CH3OH* → CH3* + OH* on CO-precovered Rh(111) (6.0 CO/nm²), 1.01 nm² cell by harmonic transition-state theory on rev-vdW-DF2 (remark: this method missed its lab check on clean surfaces' barriers) -> log₁₀ of the forward rate constant kf (s⁻¹) at 200 °C -3.6, log₁₀ of the forward rate constant kf (s⁻¹) at 300 °C -0.8, log₁₀ of the forward rate constant kf (s⁻¹) at 400 °C 1.2, log10 of the reverse rate coefficient in s⁻¹ per surface site at 300 °C, for unit coverages of the reacting species -0.3, log10 of the unblocked reaction probability per gas-surface encounter at 300 °C (no blocking by the layer) -8.6
dissociation of adsorbed Ru(CH2CHCHCH) into Ru* and CH2CHCHCH* on Ru(10-15) by harmonic transition-state theory on rev-vdW-DF2 (remark: this method missed its lab check on barriers) -> log₁₀ of the forward rate constant kf (s⁻¹) at 200 °C 8.1, log₁₀ of the forward rate constant kf (s⁻¹) at 300 °C 8.9, log₁₀ of the forward rate constant kf (s⁻¹) at 400 °C 9.5, log10 of the reverse rate coefficient in s⁻¹ per surface site at 300 °C, for unit coverages of the reacting species 11.6
the reaction WOCl2* → WCl2* + O* on W(110) by harmonic transition-state theory on rev-vdW-DF2 (remark: this method missed its lab check on barriers; no saddle, as the path falls straight to the products) -> log₁₀ of the forward rate constant kf (s⁻¹) at 200 °C 8.7, log₁₀ of the forward rate constant kf (s⁻¹) at 300 °C 9.3, log₁₀ of the forward rate constant kf (s⁻¹) at 400 °C 9.7, log10 of the reverse rate coefficient in s⁻¹ per surface site at 300 °C, for unit coverages of the reacting species 1.7
HN(CH3)2_ads → N(CH3)2_ads + H_ads on silicon-terminated tetragonal WSi2(112) by harmonic transition-state theory on rev-vdW-DF2 (remark: this method missed its lab check on barriers) -> log₁₀ of the forward rate constant kf (s⁻¹) at 200 °C 4.7, log₁₀ of the forward rate constant kf (s⁻¹) at 300 °C 6.1, log₁₀ of the forward rate constant kf (s⁻¹) at 400 °C 7.2, log10 of the reverse rate coefficient in s⁻¹ per surface site at 300 °C, for unit coverages of the reacting species 0.3, log10 of the reactive sticking coefficient at 300 °C 0.0
dissociation of adsorbed C2H4 into CH2CH* and H* on Si-terminated NbSi2(10-12) by harmonic transition-state theory on r2SCAN+rVV10//rev-vdW-DF2 (remark: the same calculation in rev-vdW-DF2 missed its lab check on barriers) -> log₁₀ of the forward rate constant kf (s⁻¹) at 200 °C 4.3, log₁₀ of the forward rate constant kf (s⁻¹) at 300 °C 5.9, log₁₀ of the forward rate constant kf (s⁻¹) at 400 °C 7.0, log10 of the reverse rate coefficient in s⁻¹ per surface site at 300 °C, for unit coverages of the reacting species 2.6, log10 of the reactive sticking coefficient at 300 °C -0.2
the reaction CH3OH* → CH3O* + H* on Mo(110) precovered with 1.7 PhEt per nm², 1.75 nm² cell, PhEt: ethylbenzene by harmonic transition-state theory on rev-vdW-DF2 (remark: this method missed its lab check on clean surfaces' barriers; the search may have missed a lower arrangement of the layer) -> log₁₀ of the forward rate constant kf (s⁻¹) at 200 °C 12.6, log₁₀ of the forward rate constant kf (s⁻¹) at 300 °C 12.6, log₁₀ of the forward rate constant kf (s⁻¹) at 400 °C 12.6, log10 of the reverse rate coefficient in s⁻¹ per surface site at 300 °C, for unit coverages of the reacting species -1.3
reaction Ti(CH3)2Cp2* → Ti(CH3)Cp2* + CH3* on Si-terminated C54-TiSi2(111) precovered with 8.8 Si per nm², 1.82 nm² cell by harmonic transition-state theory on rev-vdW-DF2 (remark: this method missed its lab check on clean surfaces' barriers; a pose with a barely broken bond is lower; an adsorbed state may be short-lived; the search may have missed a lower arrangement of the layer; may be too fast, as any rise to the separated fragments isn't counted) -> log₁₀ of the forward rate constant kf (s⁻¹) at 200 °C 11.8, log₁₀ of the forward rate constant kf (s⁻¹) at 300 °C 11.8, log₁₀ of the forward rate constant kf (s⁻¹) at 400 °C 11.8
BCl3(ads) → BCl2(ads) + Cl(ads) on the Cu(111) surface by harmonic transition-state theory on optB88-vdW//rev-vdW-DF2 (remark: the same calculation in rev-vdW-DF2 missed its lab check on barriers) -> log₁₀ of the forward rate constant kf (s⁻¹) at 200 °C 11.2, log₁₀ of the forward rate constant kf (s⁻¹) at 300 °C 11.5, log₁₀ of the forward rate constant kf (s⁻¹) at 400 °C 11.7, log10 of the reverse rate coefficient in s⁻¹ per surface site at 300 °C, for unit coverages of the reacting species 8.4, log10 of the reactive sticking coefficient at 300 °C -1.2